Computed values

- cubic LiNi in Pm-3m, no. 221: PBEsol formation energy 0.24 eV per atom